DFT results

Compound & Case & Method & Remark & min. Mo-O bond distance [angstrom] & Mo-O bond length (max) [angstrom] & Shortest Mo–Mo bond [angstrom] & Largest bond length d(Mo–Mo) [angstrom] & Interatomic distance of the Mo-Cl bond (substrate to adsorbate) [angstrom] \\
\hline
Mo(110), with half a layer of O in threefold hollows (2×1) & surface Mo atom (bonded to 2 O and 10 Mo, and to Cl of the adsorbate; 1.1 Å below the adsorbate-free surface's top heavy atom; one of 2 alike) beside intact adsorbed WCl5, coverage 0.89 per nm² & r²SCAN+rVV10 & partly dissociated, with a bond stretched by over 18%; at best metastable, as a reacted form is lower & 2.04 & 2.06 & 2.63 & 3.16 & 2.82 \\